Simulation summary

Within HSE06, an O vacancy with added 2 Cl near the interface of SiO2 on Si(001) (model 2) (at a depth of 0.8 Å in the Si from interface 1) (remark: one site in one model; shallow levels aren't counted; includes a wider rearrangement of the stack) is found to have a charge state stable for all Fermi levels in the Si band gap of 0.00 e.